| crystal | symmetry | functional | K_0 [GPa] |
|---|---|---|---|
| CuGaCl₄ | I4̄, no. 82 | PET-MAD-S 1.6 (machine-learned potential) | 11 |